First-principles data

formula  system  method  remark  initial-state chemical shift of the O 1s binding energy from its mean in the defect-free film [eV]  ΔE_B(O 1s, initial state) with respect to the same site in the defect-free cell [eV]
a-GaZnO (Ga:Zn = 2:1)  O atom (bonded to 2 Ga and 1 Zn; 1.97 Å from the defect) at interstitial H (charge +1; as a hydroxyl; nearest metals Ga at 2.4 Å, Zn at 2.4 Å, Ga at 2.6 Å, Ga at 3.1 Å and Ga at 3.3 Å)  r2SCAN  not checked against measurements; a learned potential made the glass; without the cell's charged background, about 0.2 eV higher per unit of positive charge; with the core hole its sign may differ  0.50  0.25